DFT results

r²SCAN + harmonic transition-state theory gives an intact Si–Si bond near the interface between SiO2 and relaxed Si0.5Ge0.5(001) (0.7 Å into the Si0.5Ge0.5 from interface 2, total charge +1, reaction: Si-H-Si → Si-Si + H on a nearby anion) (remark: one path at one site in one model; only H's modes are counted; no tunnelling; not checked against measurements) a forward kinetic isotope effect, k_H/k_D, at 125 °C of 2.1 and a forward kinetic isotope effect, k_H/k_D, at 400 °C of 1.7. r²SCAN + harmonic transition-state theory predicts that a non-defective Si-O bond near the SiO2-on-Si0.75Ge0.25(001) interface (Si0.75Ge0.25 strained to Si) (0.6 Å into the Si0.75Ge0.25 from interface 1, total charge 0, reaction: Si-O + NH3 → Si-NH2 + H-O) (remark: one path at one site in one model; the bonds that change differ from those named; only H's modes are counted; no tunnelling; not checked against measurements) has a forward kinetic isotope effect, k_H/k_D, at 125 °C of 4.1, a forward kinetic isotope effect, k_H/k_D, at 400 °C of 2.4, a deuterium kinetic isotope effect (k_H/k_D) for the backward reaction at 125 °C of 3.4 and a deuterium kinetic isotope effect (k_H/k_D) for the backward reaction at 400 °C of 2.3.